DFT results

| crystal | symmetry | case | functional | CBM depth below vacuum [eV] |
|---|---|---|---|---|
| CdZnSe2 | P3m1 | (11-20) surface, 4.2 Å film | PBE+D3(BJ) | 3.63 |
| Ga₂SeS | - | two-dimensional crystal | LDA | 4.07 |
| GeSc2Te4 | I-4m2 | (100) surface, 5.9 Å film | PBE | 4.16 |
| beta-GaS | P63/mmc | sheet, 2 layers | LDA | 4.16 |